{"compound": "rhombohedral AgMg3Sb3", "space_group": "No. 166", "method": "r²SCAN+rVV10", "heat of formation [eV atom⁻¹]": -0.30}
{"compound": "tetragonal GaLiO2(110)", "space_group": "No. 122", "method": "r²SCAN+rVV10", "surface energy γ [J/m^2]": 1.59}
{"compound": "CaY2Te4", "space_group": "P2/m", "method": "r²SCAN+rVV10", "atomic volume [Å3/atom]": 34.2}
{"compound": "hexagonal ZrSc2O5", "space_group": "No. 194", "method": "DFT-r2SCAN", "heat of formation [eV atom⁻¹]": -3.62}
{"compound": "rhombohedral Ag3Cs3As2", "space_group": "No. 166", "method": "DFT-HSE06", "calculated bandgap [eV]": 1.96}
{"compound": "monoclinic Ti3Cr2SiO10", "space_group": "No. 5", "method": "r²SCAN+U", "calculated minimum direct energy gap [eV]": 1.61}
{"compound": "rhombohedral TcNd6O12", "space_group": "No. 148", "method": "DFT-HSE06", "remark": "4f levels left out", "calculated bandgap [eV]": 1.63}
{"compound": "hexagonal AgBaP", "space_group": "No. 187", "method": "HSEsol", "heat of formation [eV atom⁻¹]": -0.84}
{"compound": "BaMo2(P2O7)2", "space_group": "C2/c", "method": "r²SCAN+U", "shear modulus G [GPa]": 43, "tensile modulus [GPa]": 105}
{"compound": "orthorhombic Al4Fe5Gd", "space_group": "No. 47", "method": "DFT-r2SCAN", "largest site-resolved magnetic moment [Bohr magnetons]": 7.29, "μ_0M [T]": 0.35, "absolute value of the spin polarization at E_F [%]": 42, "energy change from FM to the most stable non-FM ordering [meV per magnetic atom]": -33}
{"compound": "orthorhombic Pd2Ni", "space_group": "No. 62", "system": "double counting: fixed, bands: pbesol, kelvin: 600", "method": "PBEsol+DMFT at 600 K with a fixed double counting", "proportion of states on the magnetic ions at the poorer edge of the DMFT band gap, defined as 0 if the gap is absent or set by a broad band [%]": 0.00}
{"compound": "cubic CuBa2SbO6", "space_group": "No. 225", "method": "r²SCAN+U", "stabilisation energy of the lowest-energy order found (collinear or non-collinear) with respect to the candidate's own magnetic order [meV per magnetic atom]": 0.0, "stabilisation energy of non-collinear magnetic order at fixed crystal structure [meV per magnetic atom]": 0.0, "energy lowering from the most stable collinear to a non-collinear spin structure [meV per magnetic atom]": 0.0, "E(lowest coplanar or collinear) − E(noncoplanar) [meV per magnetic atom]": 0.0, "E_FM − E_min (minimum over collinear and non-collinear orders) [meV per magnetic atom]": 43, "net magnetization after relaxing the spin orientations [T]": 0.00}